Calculated properties

Crystal & Space group & System & Functional & Remark & Substitution energy [eV] \\
\hline
Y$_{2}$PtSi$_{3}$ & P6/mmm & $\mathrm{Ge_{Si}}$ defect, 1-in-12 replacement & vdW-DF3-opt2 & doubtful: it includes the strain energy of another functional's geometry & 0.26 \\